{"formula": "RbBiZn2Br8", "sg": "R-3", "xc": "r2SCAN+rVV10", "distance between the nearest zinc and bromine atoms [angstrom]": 2.32, "distance between the nearest bismuth and bromine atoms [angstrom]": 2.87, "distance between the nearest rubidium and bromine atoms [angstrom]": 3.81}
{"formula": "InAu2MgBa", "sg": "I-4m2, no. 119", "xc": "r²SCAN", "distance between the nearest gold and indium atoms [angstrom]": 2.82, "distance between the nearest magnesium and gold atoms [angstrom]": 2.82, "distance between the nearest barium and gold atoms [angstrom]": 3.52}
{"formula": "PtCoZr2", "sg": "Pmc21, no. 26", "xc": "r²SCAN", "distance between the nearest zirconium and cobalt atoms [angstrom]": 2.55, "distance between the nearest zirconium and platinum atoms [angstrom]": 2.76}
{"formula": "Ca2BiAt", "sg": "R-3m", "xc": "r2SCAN+rVV10", "distance between the nearest calcium and bismuth atoms [angstrom]": 3.13, "distance between the nearest calcium and astatine atoms [angstrom]": 3.52}
{"formula": "C16H10O4", "sg": "P-1, no. 2", "xc": "r2SCAN+rVV10", "distance between the nearest carbon and hydrogen atoms [angstrom]": 1.08, "distance between nearest carbon atoms [angstrom]": 1.36, "distance between the nearest carbon and oxygen atoms [angstrom]": 1.37}
{"formula": "Au2Mg5Sr", "sg": "Immm, no. 71", "xc": "r²SCAN", "distance between the nearest magnesium and gold atoms [angstrom]": 2.68, "distance between the nearest strontium and gold atoms [angstrom]": 3.38}
{"formula": "IrNiTe4", "sg": "P2/m, no. 10", "xc": "r2SCAN+rVV10", "distance between the nearest nickel and tellurium atoms [angstrom]": 2.56, "distance between the nearest iridium and tellurium atoms [angstrom]": 2.63}
{"formula": "Pd8Ga2Si", "sg": "C2/m", "xc": "r²SCAN", "distance between the nearest palladium and silicon atoms [angstrom]": 2.38, "distance between the nearest palladium and gallium atoms [angstrom]": 2.47}
{"formula": "GaIr3La3", "sg": "Cmcm, no. 63", "xc": "r²SCAN", "distance between the nearest iridium and gallium atoms [angstrom]": 2.55, "distance between nearest iridium atoms [angstrom]": 2.90, "distance between the nearest lanthanum and iridium atoms [angstrom]": 2.95}
{"formula": "Y4ScIn3", "sg": "R-3m", "xc": "r²SCAN", "distance between the nearest yttrium and indium atoms [angstrom]": 3.14, "distance between the nearest yttrium and scandium atoms [angstrom]": 3.33}
{"formula": "iron indium selenide (FeIn2Se4)", "sg": "I-4, no. 82", "xc": "r2SCAN+rVV10", "distance between the nearest iron and selenium atoms [angstrom]": 2.45, "distance between the nearest indium and selenium atoms [angstrom]": 2.60}
{"formula": "W3V4Nb2", "sg": "P-3m1, no. 164", "xc": "r²SCAN", "distance between the nearest niobium and vanadium atoms [angstrom]": 2.66, "distance between the nearest vanadium and tungsten atoms [angstrom]": 2.66, "distance between nearest vanadium atoms [angstrom]": 2.67}